Simulation summary

SnSi3 (No. 63) | DFT-PBEsol | bulk modulus 76 GPa